First-principles data

formula  symmetry  system  functional  remark  highest phonon wavenumber at q = 0 (without LO–TO splitting) [cm⁻¹]
RbVTe3  No. 20  -  PBEsol  without LO-TO splitting  308
ZnSiS3  No. 148  -  PBEsol  without LO-TO splitting  482
SrYZn4  No. 71  -  HISS  without LO-TO splitting  178
Cs2CaS2  No. 72  on the lattice of Cs2CaSe2  PBEsol  without LO-TO splitting  281
Sc2HfO2  No. 71  on the lattice of Sc2HfN2  PBEsol  without LO-TO splitting  440
fluorite-type PtGa2  Fm-3m  +2% uniaxial strain along [001], other dimensions held  PBEsol  without LO-TO splitting  166
TaNbCo4Al6  No. 139  on the lattice of TaNbRh4Al6  PET-OMat-S (machine-learned potential)  without LO-TO splitting  319
Ba2AlNbO6  No. 225  on the lattice of Ba2AlBiO6  r2SCAN  without LO-TO splitting  703
Ta3Pd2  I4/mmm  -2% biaxial strain in the (001) plane  HSE06  without LO-TO splitting  204
BaPtZn  No. 194  -1% uniaxial strain along [11-20]  HSE06  without LO-TO splitting  167
hcp Ag  No. 194  -2% biaxial strain in the (11-20) plane  PBEsol  without LO-TO splitting  187
Ta4WCr  P4/mmm  -  HSEsol  without LO-TO splitting  255
Ga4SnSb2Te  No. 121  at 8 GPa  PBEsol  without LO-TO splitting  268
CdLaAg2  R-3m  -  PET-OMAD-S (machine-learned potential)  without LO-TO splitting  133
Zr5Zn  No. 189  -  HSE06  without LO-TO splitting  210
Ta5Mo  No. 164  -  EAM (force field)  without LO-TO splitting  190